Within DSH, rhombohedral lanthanum sesquioxide (R-3c) is found to have a calculated min. direct gap of 6.549 eV. When La2O3 (C-form, Ia-3) is measured, the optical gap is 5.6 eV (film, onset of strong absorption, UV absorption edge).

Cd2HgS2Te (Imm2) was studied in B1WC, where its calculated band gap equals 0.9 eV.

Within DFT (r2SCAN), L12 Fe₃Ge is found to have a softest optical mode frequency at q = 0 (negative if unstable) of 194.6 1/cm.

Within CHGNet 0.3.0 (machine-learned potential), orthorhombic GaLiSSe (I2₁2₁2₁) ((001) biaxial strain, ε = +1.5%) is found to have a volume per atom of 22 A^3/atom.

Pd4S (P-421c) (+2.4% uniaxial strain along [100]) was studied in DFT (r2SCAN), where its DOS within ~0.2 eV of EF equals 0.512 states/eV per atom, its E_strained − E_unstrained equals 3.510 meV/atom and its σ (uniaxial, tension positive) equals 3.121 GPa.

Within DFT (r2SCAN), tetragonal CuGeInS₄ (I-4) ((100) biaxial strain, ε = +3%) is found to have a volume per atom of 23 A^3/atom.

hexagonal Au₅Mn (P-62m) was studied in PET-OMat-S (machine-learned potential), where its ΔHf equals -0.1 eV per atom.

LiTiRhPb (F-43m) was studied in PET-OMAD-S (machine-learned potential), where its bulk modulus B equals 126 GPa.

tetragonal Al₂Pd₂TaV (P-4m2) was studied in DFT-PBEsol, where its bulk modulus B equals 155 GPa.

tetragonal Ba₂FO₃Sc (P4/nmm) (constrained to the Ba₂YO₃F lattice) was studied in DSH, where its calculated band gap equals 6.6 eV.

TiPtS2Te2 (P3m1) (on the lattice of SnPtS2Te2) was studied in DFT (LDA), where its DOS within ~0.2 eV of EF equals 0.804 states/eV per atom.

Within rigid-ion Morse (force field), zinc orthosilicate-III (Pnma) ((010) biaxial strain, ε = +0.5%) is found to have an E_strained − E_unstrained of 0.216 meV/atom and an average in-plane stress (tensile positive) of 0.583 GPa.

SrPdAl3 (I4mm) (+1.12% shear strain between [001] and [110]) was studied in PET-OMat-S (machine-learned potential), where its E_strained − E_unstrained equals 0.285 meV/atom and its τ equals 0.400 GPa.

Within PET-OMAD-S (machine-learned potential), tetragonal Hg₃S₇Zn₄ (I-4m2) is found to have a Voigt–Reuss–Hill shear modulus of 24.65 GPa, an E_Hill of 66.02 GPa, a c11 of 106.9 GPa, a c12 of 37.72 GPa, a c13 of 59.35 GPa and a c33 of 89.85 GPa.

monoclinic magnesium tetraphosphide (P2₁/c) was studied in DFT (r2SCAN), where its ΔHf equals -0.4 eV per atom.

tetragonal Bi₃ClO₄ (P4/mmm) (constrained to the Bi₃O₄Br lattice) was studied in DFT (r2SCAN), where its softest optical mode frequency at q = 0 (negative if unstable) equals 51.40 1/cm, its relative permittivity εr (electronic contribution, averaged over directions) equals 5.539, its long-wavelength refractive index n∞ averaged over polarisation directions equals 2.353 and its ne − no equals -0.175.

tetragonal Al₂CuTi (P4/mmm) was studied in DFT-PBEsol, where its ΔHf equals -0.4 eV per atom.

Within DFT-PBEsol, cubic ordered CdSe₀.₂₅S₀.₇₅ (P-43m) is found to have a volume per atom of 26 A^3/atom.

CsRbTeSe (P3m1) was studied in DFT-PBEsol, where its c33 equals 17.83 GPa, its c44 equals 7.86 GPa, its ν (Hill average) equals 0.280, its longitudinal wave velocity of the polycrystalline aggregate equals 2.361 km/s, its polycrystalline transverse sound velocity equals 1.306 km/s and its Debye temperature derived from elastic moduli equals 122.8 K.

hexagonal boron monophosphide (P-6m2) was studied in DFT (LDA), where its calculated band gap equals 0.0 eV. Experimentally, BP (F-43m) has a band gap of 2.1 eV.

Within MACE-MPA-0 (machine-learned potential), tetragonal CoGaNi₂ (P4/mmm) (uniaxially strained by -1% along [001]) is found to have a volume per atom of 11 A^3/atom.

Within vdW-DF3-opt1, monoclinic Au₂InSb (Pm) (uniaxially strained by +0.75% along [010]) is found to have a DOS within ~0.2 eV of EF of 0.403 states/eV per atom and a Fermi-surface average of vF of 8.970 10⁵ m/s.

monoclinic C₆MoNb₂TaTi₂ (C2) ((001) biaxial strain, ε = -0.5%) was studied in DFT (r2SCAN) (remark: without LO-TO splitting), where its highest phonon wavenumber at q = 0 (without LO–TO splitting) equals 721 1/cm.

monoclinic ordered Pd₅Zn₀.₅Hg₀.₅ (C2/m) was studied in DFT (r2SCAN), where its theoretical density equals 12.12 g/cm³, its nearest-neighbor distance averaged over all atoms equals 2.722 Å, its a equals 9.210 Å, its b-axis length equals 8.316 Å, its lattice parameter c equals 4.825 Å and its cell angle beta (conventional cell) equals 99.57 deg.